Sn3Si2Ge in Imm2 by GFN1-xTB (tight binding) → Debye temperature from elastic constants 227.4 K